DFT results

According to HSEsol, Au3Pd4Ta2 (C2/m, No. 12) has a theoretical VBM–CBM gap of 0.00 eV.

At the vdW-DF3-opt1 level, TcNa4O5 (I4, No. 79) shows a near-Fermi-level density of states (DOS, window half-width ≈ 0.4 eV) of 0.447 states/eV per atom.